rhombohedral lithium iron molybdenum oxide (Li3Fe3MoO8) in R-3m, #166 by r2SCAN+U -> maximum local magnetic moment 3.99 Bohr magnetons, volume magnetization μ0M 1.00 T, magnetic energy difference ΔE = E_other − EFM (lowest-energy other order) -74 meV per magnetic atom
tetragonal Pb2CsBr5 in I4/mcm, #140, gap: HSE06, wavelength: 589, thickness: 500 by r2SCAN+rVV10 -> calculated Kane energy EP of the lowest direct interband transition 0.11 eV
rhombohedral BiBO3 in R3, #146 by r2SCAN+rVV10 -> heat of formation -1.98 eV atom⁻¹
trigonal ScZr2OsCu2 intermetallic in P-3m1, #164 by r2SCAN -> calculated density 8.76 g cm⁻³, energy above the lowest-energy combination of other phases 6 meV atom⁻¹, cohesive energy (E_coh) 5.57 eV atom⁻¹, density of states at the Fermi level 0.66 per eV per atom
MnVOF5 in P1 by r2SCAN+U -> atomic volume 12.2 Å³/atom
tetragonal HgBiO2Cl in P4/nmm, #129 by optB86b-vdW -> atomic volume 17.8 Å³/atom
monoclinic RbVAs2O8 in C2/m, #12 by r2SCAN -> magnetic moment 0.00 μB/atom
orthorhombic NaHF2 in Fdd2, #43 by PBE -> bulk modulus B 23 GPa